crystal, system, functional, remark, result
single boron solute atom on a substitutional site 3.0 Å below the (10-10) surface of ruthenium, -, RPBE on rescaled rev-vdW-DF2 geometries, the same calculation in rev-vdW-DF2 missed its lab check on pure metals, formation energy of substitutional B at the Ru site relative to BH3(g) − 3/2 H2(g) and Ru(s) 1.12 eV; segregation energy relative to the equivalent site 4.6 Å below the surface (negative if this site is favored) 0.03 eV
single indium solute atom on a substitutional site 1.9 Å below the (100) surface of palladium, -, r2SCAN+rVV10 on rescaled rev-vdW-DF2 geometries, the same calculation in rev-vdW-DF2 missed its lab check on pure metals, formation energy of substitutional In at the Pd site relative to InH3(g) − 3/2 H2(g) and Pd(s) -4.31 eV; segregation energy relative to the equivalent site 3.9 Å below the surface (negative if this site is favored) -0.12 eV
Si in place of one Rh atom 0.8 Å below the Si-terminated MnP-type RhSi(011) surface, lattice constants ordered b < a < c, RPBE on rescaled rev-vdW-DF2 geometries, "the same calculation in rev-vdW-DF2 missed its lab check on pure metals; metastable, as a structure with a displaced host atom lies lower", substitutional energy of Si at the Rh site (μ_Si and μ_Rh from the pure solids) 2.00 eV
substitutional S at the Sc site 2.6 Å below the Al/Sc-terminated Al3Sc(111) surface, S displaced from the lattice site after relaxation, RPBE on rescaled rev-vdW-DF2 geometries, the same calculation in rev-vdW-DF2 missed its lab check on pure metals, "substitution energy of S for Sc (S referenced to gas-phase H2S minus H2, Sc to solid Sc) 2.01 eV; segregation energy relative to the equivalent site 4.9 Å below the surface (negative if this site is favored) -0.76 eV"
substitutional Al at the Ti site 1.3 Å below the surface of Al-terminated Al3Ti(110), -, RPBE on rescaled rev-vdW-DF2 geometries, the same calculation in rev-vdW-DF2 missed its lab check on pure metals, substitutional energy of Al at the Ti site (μ_Al and μ_Ti from the pure solids) 1.66 eV; segregation energy relative to the equivalent site 4.0 Å below the surface (negative if this site is favored) 0.03 eV
S in place of one Si atom in the top plane of the Co/Si-terminated CoSi(100) surface, S relaxes off the site, r2SCAN+rVV10 on rescaled rev-vdW-DF2 geometries, the same calculation in rev-vdW-DF2 missed its lab check on pure metals; the slab may have a lower magnetic state; the clean slab may be magnetic, "substitution energy of S for Si (S referenced to gas-phase H2S minus H2, Si to solid Si) -0.08 eV"
"Ag_Al in IrAl(110) (Al/Ir-terminated, site depth 4.4 Å)", -, rev-vdW-DF2, this method missed its lab check on pure metals, substitutional energy of Ag at the Al site (μ_Ag and μ_Al from the pure solids) 3.33 eV
W substituting for one Si atom in the outermost atomic layer of Si-terminated ZrSi2(021), axes c < a < b, rev-vdW-DF2, this method missed its lab check on pure metals, substitutional energy of W at the Si site (μ_W and μ_Si from the pure solids) 3.45 eV; segregation energy relative to the equivalent site 5.6 Å below the surface (negative if this site is favored) 0.90 eV
chlorine incorporated at one Si lattice site 4.4 Å beneath the Si-terminated (112) surface of WSi2 (tetragonal), -, r2SCAN+rVV10 on rescaled rev-vdW-DF2 geometries, the same calculation in rev-vdW-DF2 missed its lab check on pure metals, "substitution energy of Cl for Si (Cl referenced to gas-phase HCl minus ½ H2, Si to solid Si) 4.28 eV"
Sb substituting for one Si atom in the outermost atomic layer of Si-terminated CoSi2(111), -, r2SCAN+rVV10 on rescaled rev-vdW-DF2 geometries, the same calculation in rev-vdW-DF2 missed its lab check on pure metals; the thin clean slab is slightly more stable with its upper planes slid, formation energy of substitutional Sb at the Si site relative to SbH3(g) − 3/2 H2(g) and Si(s) -1.95 eV; segregation energy relative to the equivalent site 6.1 Å below the surface (negative if this site is favored) -2.33 eV
Ag in place of one Ta atom 3.3 Å below the Si-terminated TaSi2(10-12) surface, -, rev-vdW-DF2, this method missed its lab check on pure metals, substitutional energy of Ag at the Ta site (μ_Ag and μ_Ta from the pure solids) 3.21 eV; segregation energy relative to the equivalent site 4.2 Å below the surface (negative if this site is favored) -0.43 eV
Ge_Si defect in the terminating Si plane of the C54 TiSi2(111) surface, axis convention a < b < c, RPBE on rescaled rev-vdW-DF2 geometries, the same calculation in rev-vdW-DF2 missed its lab check on pure metals; the clean surface is partly reconstructed, substitutional energy of Ge at the Si site (μ_Ge and μ_Si from the pure solids) -0.23 eV; segregation energy relative to the equivalent site 4.4 Å below the surface (negative if this site is favored) -0.59 eV
Pd atom occupying an Ta site in amorphous Ta36Si14N50, arithmetic mean over sites, PBEsol on r2SCAN geometries, not checked against measurements; a learned potential made the glass; the glass settled further at some sites; only 1 site gave a value, substitution energy relative to bulk Pd and bulk Ta 1.42 eV
substitutional As on one Al site 5.3 Å below the Al-terminated Al3Ta(110) surface, -, rev-vdW-DF2, this method missed its lab check on pure metals, formation energy of substitutional As at the Al site relative to AsH3(g) − 3/2 H2(g) and Al(s) 0.04 eV
As in place of one Si atom in the top plane of the Ni/Si-terminated NiSi(010) surface, axes b < a < c, r2SCAN+rVV10 on rescaled rev-vdW-DF2 geometries, the same calculation in rev-vdW-DF2 missed its lab check on pure metals, formation energy of substitutional As at the Si site relative to AsH3(g) − 3/2 H2(g) and Si(s) -1.17 eV; segregation energy relative to the equivalent site 5.0 Å below the surface (negative if this site is favored) -1.22 eV
single antimony solute atom on a substitutional site 1.8 Å below the (100) surface of copper, -, r2SCAN+rVV10 on rescaled rev-vdW-DF2 geometries, "the same calculation in rev-vdW-DF2 missed its lab check on pure metals; metastable, as a structure with a displaced host atom lies lower", formation energy of substitutional Sb at the Cu site relative to SbH3(g) − 3/2 H2(g) and Cu(s) -0.49 eV; segregation energy relative to the equivalent site 5.4 Å below the surface (negative if this site is favored) 0.23 eV
one oxygen atom incorporated on the molybdenum sublattice of tetragonal MoSi2 at 5.0 Å below the silicon-terminated (112) face, O displaced from the lattice site after relaxation, RPBE on rescaled rev-vdW-DF2 geometries, the same calculation in rev-vdW-DF2 missed its lab check on pure metals, "substitution energy of O for Mo (O referenced to gas-phase H2O minus H2, Mo to solid Mo) 4.18 eV"
Ti substituting for one Sc atom in the outermost atomic layer of Sc-terminated ScSi(010), axes c < a < b, BEEF-vdW on rescaled rev-vdW-DF2 geometries, the same calculation in rev-vdW-DF2 missed its lab check on pure metals, substitutional energy of Ti at the Sc site (μ_Ti and μ_Sc from the pure solids) 0.75 eV; segregation energy relative to the equivalent site 4.8 Å below the surface (negative if this site is favored) 0.34 eV
single bromine solute atom on a substitutional site 2.3 Å below the (111) surface of platinum, -, r2SCAN+rVV10 on rescaled rev-vdW-DF2 geometries, the same calculation in rev-vdW-DF2 missed its lab check on pure metals, "substitution energy of Br for Pt (Br referenced to gas-phase HBr minus ½ H2, Pt to solid Pt) 2.88 eV; segregation energy relative to the equivalent site 4.6 Å below the surface (negative if this site is favored) -0.38 eV"
Sn in place of one Co atom in the top plane of the ferromagnetic Co(0001) surface, -, BEEF-vdW on rescaled rev-vdW-DF2 geometries, the same calculation in rev-vdW-DF2 missed its lab check on pure metals, "substitution energy (Sn taken from solid α-Sn, Co returned to ferromagnetic solid Co) -1.10 eV; segregation energy relative to the equivalent site 4.0 Å below the surface (negative if this site is favored) -1.95 eV"
C in place of one N atom 0.8 Å below the N-terminated ε-TaN(10-11) surface, -, r2SCAN+rVV10 on rescaled rev-vdW-DF2 geometries, the same calculation in rev-vdW-DF2 missed its lab check on pure metals, "substitution energy (C taken from gaseous CH4 minus 2 H2, N returned to gaseous NH3 minus 3/2 H2) 2.27 eV"
substitutional C on one Si site 1.9 Å below the Si-terminated PtSi(011) surface, "cell edges b₀ < a₀ < c₀, C sits off the site in the optimized structure", RPBE on rescaled rev-vdW-DF2 geometries, the same calculation in rev-vdW-DF2 missed its lab check on pure metals, "substitutional incorporation energy (C supplied by gaseous CH4 minus 2 H2, displaced Si going to crystalline Si) 4.79 eV; segregation energy relative to the equivalent site 5.1 Å below the surface (negative if this site is favored) -0.23 eV"
single P_Ir defect on a site 4.6 Å under the stepped (211) surface of Ir, -, RPBE on rescaled rev-vdW-DF2 geometries, the same calculation in rev-vdW-DF2 missed its lab check on pure metals, formation energy of substitutional P at the Ir site relative to PH3(g) − 3/2 H2(g) and Ir(s) 1.51 eV
substitutional S at the Al site 2.7 Å below the Al-terminated γ-TiAl(110) surface, Miller indices in the 4-atom cell setting, r2SCAN+rVV10 on rescaled rev-vdW-DF2 geometries, the same calculation in rev-vdW-DF2 missed its lab check on pure metals; the slab may have a lower magnetic state, "substitution energy of S for Al (S referenced to gas-phase H2S minus H2, Al to solid Al) 0.54 eV; segregation energy relative to the equivalent site 5.5 Å below the surface (negative if this site is favored) 0.16 eV"
substitutional Ti at the Co site 2.1 Å below the Al/Co-terminated CoAl(110) surface, -, r2SCAN+rVV10 on rescaled rev-vdW-DF2 geometries, the same calculation in rev-vdW-DF2 missed its lab check on pure metals; the slab may have a lower magnetic state, "Ti_Co defect formation energy (μ_Ti from solid Ti, μ_Co from ferromagnetic bulk Co) 0.44 eV; segregation energy relative to the equivalent site 4.1 Å below the surface (negative if this site is favored) -1.36 eV"
IrSi(011) slab with one W atom substituted at the Ir site 0.8 Å below its Si-terminated surface, lattice constants ordered b < a < c, rev-vdW-DF2, this method missed its lab check on pure metals, substitutional energy of W at the Ir site (μ_W and μ_Ir from the pure solids) 1.87 eV; segregation energy relative to the equivalent site 3.5 Å below the surface (negative if this site is favored) 0.23 eV
Au atom occupying an Ta site in amorphous Ta75Si25, arithmetic mean over sites, RPBE on r2SCAN geometries, not checked against measurements; a learned potential made the glass, substitution energy relative to bulk Au and bulk Ta 0.44 eV
one Sb atom replacing one Al atom 4.7 Å under the Al-terminated (001) face of theta-phase CuAl2, -, r2SCAN+rVV10 on rescaled rev-vdW-DF2 geometries, the same calculation in rev-vdW-DF2 missed its lab check on pure metals, formation energy of substitutional Sb at the Al site relative to SbH3(g) − 3/2 H2(g) and Al(s) -0.25 eV
single Mn_Mo defect on a site 2.3 Å under the stepped (321) surface of Mo, -, RPBE on rescaled rev-vdW-DF2 geometries, the same calculation in rev-vdW-DF2 missed its lab check on pure metals, "energy of substituting a free manganese atom for molybdenum, with the removed atom going to solid molybdenum -2.80 eV"
Ru/Si-terminated CsCl-type RuSi(110) with one Ru atom replaced by Ta at a depth of 0.2 Å, -, RPBE on rescaled rev-vdW-DF2 geometries, the same calculation in rev-vdW-DF2 missed its lab check on pure metals, substitutional energy of Ta at the Ru site (μ_Ta and μ_Ru from the pure solids) 0.95 eV; segregation energy relative to the equivalent site 4.2 Å below the surface (negative if this site is favored) -0.98 eV
Ag atom occupying an W site in amorphous WSi2, arithmetic mean over sites, RPBE on r2SCAN geometries, not checked against measurements; a learned potential made the glass, substitution energy relative to bulk Ag and bulk W 1.82 eV
Cu in place of one Si atom 4.6 Å below the Si-terminated NiSi2(111) surface, -, rev-vdW-DF2, this method missed its lab check on pure metals, substitutional energy of Cu at the Si site (μ_Cu and μ_Si from the pure solids) -0.24 eV